clean (100) surface of TiN, surface N atom (bonded to 5 Ti, and to Zr of the adsorbate; 0.1 Å above the adsorbate-free surface's top heavy atom) beside the adsorbed product of the step Zr(NMe2)4 → Zr(NMe2)3* + NMe2*, coverage 0.86 × 10¹⁴ cm⁻² | r2SCAN+rVV10 (remark: the program warned about the relaxation's electronic state; the product may have lower forms) | N-Ti bond length (min) 2.10 Å | length of the longest nitrogen–titanium bond 2.22 Å | nitrogen–zirconium bond distance to the adsorbate 2.12 Å